{"compound": "cubic ScAl3(100) deposited on tetragonal NiF2(100)", "method": "r2SCAN+rVV10 with HSE06 band edges", "remark": "this method failed a lab check: a barrier's change between two metals on one substrate", "n-type barrier height [eV]": 2.70, "p-type barrier height [eV]": 3.29}
{"compound": "cubic Lu2O3(110)/cubic ZnTe(110) heterostructure", "method": "r2SCAN+rVV10 with HSE06 band edges", "valence band discontinuity ΔE_v (positive if higher in Lu2O3) [eV]": -2.41, "conduction band discontinuity ΔE_c (positive if higher in Lu2O3) [eV]": 1.27}
{"compound": "tetragonal YSi2(001) on cubic Ir3Ge7(100)", "method": "r2SCAN+rVV10", "work of separation [J/m2]": 2.21, "minimum atom–atom distance between film and substrate [Å]": 2.48}
{"compound": "hexagonal Zn(0001) deposited on cubic Na2S(111), coincidence cell 3", "method": "r2SCAN+rVV10 with HSE06 band edges", "remark": "this method failed a lab check: a barrier's change between two metals on one substrate", "n-type barrier height [eV]": 0.944, "p-type barrier height [eV]": 2.64}
{"compound": "anti-Ruddlesden–Popper Ca4As2O", "space_group": "I4/mmm", "method": "r2SCAN+rVV10", "cell volume per atom [Å³ per atom]": 22.3}
{"compound": "tetragonal HfO2(001) on hexagonal ZnO(10-10)", "method": "r2SCAN+rVV10", "work of separation [J/m2]": 1.87, "minimum atom–atom distance between film and substrate [Å]": 1.95, "interfacial dipole shift [eV]": 0.816}
{"compound": "tetragonal CaHCl(001)/cubic TbN(100) heterostructure", "method": "r2SCAN+rVV10 with HSE06 band edges", "remark": "4f levels left out", "valence band discontinuity ΔE_v (positive if higher in CaHCl) [eV]": -3.55, "conduction band discontinuity ΔE_c (positive if higher in CaHCl) [eV]": 0.639}
{"compound": "orthorhombic MgGeN2(010)/orthorhombic Bi2GeO5(100) heterostructure", "method": "r2SCAN+rVV10 with HSE06 band edges", "valence band discontinuity ΔE_v (positive if higher in MgGeN2) [eV]": 0.610, "conduction band discontinuity ΔE_c (positive if higher in MgGeN2) [eV]": 1.24}
{"compound": "hexagonal PtSn(10-10) on tetragonal BaS3(100)", "method": "r2SCAN+rVV10", "remark": "this method failed a lab check: work of separation", "work of separation [J/m2]": 0.597}
{"compound": "tetragonal ThOTe(001)/cubic BN(100) heterostructure", "method": "r2SCAN+rVV10 with HSE06 band edges", "valence band discontinuity ΔE_v (positive if higher in ThOTe) [eV]": 0.784, "conduction band discontinuity ΔE_c (positive if higher in ThOTe) [eV]": -4.47}
{"compound": "2D heterostructure Sb2Te2Se/Bi2Te3", "method": "r2SCAN+rVV10", "E_bind [meV/Å²]": 14.9, "interlayer separation [Å]": 3.56, "dipole-induced potential step at the interface [eV]": 0.0191}
{"compound": "AlP0.625As0.375/AlP0.4375As0.5625, coherently strained to (001)-oriented GaAs", "method": "HSE06 + SOC", "conduction band discontinuity ΔE_c (positive if higher in AlP0.4375As0.5625) [eV]": 0.0716, "valence band discontinuity ΔE_v (positive if higher in AlP0.625As0.375) [eV]": -0.0533, "calculated band gap of AlP0.625As0.375 [eV]": 1.90, "calculated band gap of AlP0.4375As0.5625 [eV]": 1.91}
{"compound": "I4/mmm VNi3(101) on P63mc ZnO(10-10)", "method": "r2SCAN+rVV10", "minimum atom–atom distance between film and substrate [Å]": 1.79, "interfacial dipole shift [eV]": -0.415}
{"compound": "rhombohedral MgAl2Se4(0001)/rhombohedral RbHoS2(0001) heterostructure", "method": "r2SCAN+rVV10 with HSE06 band edges", "remark": "4f levels left out", "valence band discontinuity ΔE_v (positive if higher in MgAl2Se4) [eV]": -1.56, "conduction band discontinuity ΔE_c (positive if higher in MgAl2Se4) [eV]": -2.76}
{"compound": "Al alloyed with S (T = 800 K)", "method": "r2SCAN", "ΔG_seg at grain boundaries [eV]": -1.04, "strongest segregation energy [eV]": -1.35, "solute misfit volume [Å³]": 6.94}
{"compound": "TiO2(110) (P42/mnm) on cubic BP(110)", "method": "r2SCAN+rVV10", "work of separation [J/m2]": 0.786, "minimum atom–atom distance between film and substrate [Å]": 1.46, "interfacial dipole shift [eV]": 0.0257}
{"compound": "HfO2/Hf3Rh interface", "method": "r2SCAN with HSE06 band edges", "remark": "a learned potential made the glass; doubtful", "p-type barrier height [eV]": 4.44}
{"compound": "cubic TiN(100) deposited on monoclinic Cu2GeS3(010)", "method": "r2SCAN+rVV10 with HSE06 band edges", "remark": "this method failed a lab check: a barrier's change between two metals on one substrate", "n-type barrier height [eV]": 0.603, "p-type barrier height [eV]": 0.627}
{"compound": "Pnma SrZnO2(100) on P63/mmc WSe2(0001), fit 2", "method": "r2SCAN+rVV10 with HSE06 band edges", "valence band discontinuity ΔE_v (positive if higher in SrZnO2) [eV]": 0.298, "conduction band discontinuity ΔE_c (positive if higher in SrZnO2) [eV]": 2.74}
{"compound": "cubic TiRe(110) on orthorhombic Cu3Sn(021)", "method": "r2SCAN+rVV10", "work of separation [J/m2]": 3.38, "minimum atom–atom distance between film and substrate [Å]": 2.54, "contact potential difference [eV]": 0.271}
{"compound": "interface between Zr and Ge(111)", "method": "r2SCAN", "interfacial energy [J/m2]": -2.19}
{"compound": "Al0.5Ga0.5Sb/AlSb on Al0.5Ga0.5Sb(001)", "method": "HSE06 + SOC", "conduction band discontinuity ΔE_c (positive if higher in AlSb) [eV]": 0.0849, "valence band discontinuity ΔE_v (positive if higher in Al0.5Ga0.5Sb) [eV]": 0.226, "calculated band gap of Al0.5Ga0.5Sb [eV]": 1.19, "calculated band gap of AlSb [eV]": 1.50}
{"compound": "Pb0.5Ba0.5SnO3/KNbO3, coherently strained to (001)-oriented Pb0.5Ba0.5SnO3", "method": "a dielectric-dependent hybrid + SOC", "remark": "this method failed a lab check: barrier for electrons", "conduction band discontinuity ΔE_c (positive if higher in KNbO3) [eV]": -0.0445}
{"compound": "cubic CaS(100) on tetragonal AgLaOS(001), coincidence cell 2", "method": "r2SCAN+rVV10", "minimum atom–atom distance between film and substrate [Å]": 2.46, "interfacial dipole shift [eV]": -0.384}
{"compound": "cubic SrTe(100)/cubic AlAs(110) heterostructure", "method": "r2SCAN+rVV10 with HSE06 band edges", "valence band discontinuity ΔE_v (positive if higher in SrTe) [eV]": 0.0822, "conduction band discontinuity ΔE_c (positive if higher in SrTe) [eV]": 0.300}
{"compound": "cubic YRh2(111) on hexagonal SrAgP(0001), coincidence cell 2", "method": "r2SCAN+rVV10", "minimum atom–atom distance between film and substrate [Å]": 2.24, "interfacial dipole shift [eV]": -1.06}
{"compound": "rhombohedral BaTiO3(11-20) on cubic HfO2(110)", "method": "r2SCAN+rVV10", "work of separation [J/m2]": 2.00, "minimum atom–atom distance between film and substrate [Å]": 1.94, "interfacial dipole shift [eV]": -0.147}
{"compound": "Pbcm PbO(100) on P63/mmc LiO(0001)", "method": "r2SCAN+rVV10 with HSE06 band edges", "valence band discontinuity ΔE_v (positive if higher in PbO) [eV]": -1.02, "conduction band discontinuity ΔE_c (positive if higher in PbO) [eV]": -2.48}
{"compound": "cubic V(110) deposited on cubic ZnTe(110)", "method": "r2SCAN+rVV10 with HSE06 band edges", "remark": "this method failed a lab check: a barrier's change between two metals on one substrate", "n-type barrier height [eV]": 0.656, "p-type barrier height [eV]": 1.38}
{"compound": "Aem2 Ta3S2(010) on Pnma SrTa2O6(100)", "method": "r2SCAN+rVV10", "minimum atom–atom distance between film and substrate [Å]": 2.10, "interfacial dipole shift [eV]": 0.674}
{"compound": "tetragonal W5Si3(110) on trigonal HfSe2(0001)", "method": "r2SCAN+rVV10", "minimum atom–atom distance between film and substrate [Å]": 2.60, "interfacial dipole shift [eV]": -0.331}
{"compound": "cubic SrTiO3(100) on orthorhombic SrHfO3(010)", "method": "r2SCAN+rVV10", "work of separation [J/m2]": 3.05, "minimum atom–atom distance between film and substrate [Å]": 1.92, "interfacial dipole shift [eV]": 2.21}